We ran a mean-field microkinetic model on r²SCAN+rVV10//rev-vdW-DF2 (worse than guessing on published processes) on thermal ALD of NbSi2 on Si-terminated NbSi2(10-12) from NbI5, then SiH2I2 (doses: 10 Pa for 2 s then 100 Pa for 10 s, with 5 s purges) (remark: this model missed its lab check; saturation is unsure, as dense layers rebuild the surface; etching; that may be false, as this functional puts deposition too far uphill; the amount may depend on the film's assumed reach) and found that its net Nb growth per cycle at 200 °C is -5.0 atoms/nm², its net Si growth per cycle at 200 °C is -10 atoms/nm², its net Nb growth per cycle at 300 °C is -5.0 atoms/nm², its net Si growth per cycle at 300 °C is -10 atoms/nm², its net Nb growth per cycle at 400 °C is -5.0 atoms/nm² and its net Si growth per cycle at 400 °C is -10 atoms/nm².